Computed values

Within DD-r²SCANH with spin-orbit coupling, ordered CdSe0.2S0.8 [I-4m2, no. 119] is found to have a calculated band gap Eg of 2.33 eV. Within r²SCAN, a dilute Ru solute in ZrSi2 [Cmcm] is found to have a solution energy of Ru of 0.76 eV, an enthalpy of dissolution per Ru atom at saturation of 2.46 eV and a volume change per Ru solute atom of -5.5 Å³.